r2SCAN ΔSCF on r2SCAN+rVV10 geometries predicts that a surface Hf atom (bonded to 4 F and 4 O; 2.3 Å below the adsorbate-free surface's top heavy atom) beside intact adsorbed MoO2Cl2 on fluorinated monoclinic HfO2(-111) surface (18.3 F/nm²) (coverage = 0.76/nm2) (remark: its lab check passed, but had no case like this; the surface is metastable, as it has a lower form; a bond of the surface opens; less sure for a transition metal in a compound) has a binding energy offset of the hafnium 4f7/2 photoemission peak from the substrate's own peak of 1.10 eV, an initial-state Hf 4f7/2 chemical shift referenced to the substrate signal of 0.88 eV and a core-hole screening contribution to the Hf 4f7/2 BE shift relative to the substrate signal of 0.22 eV.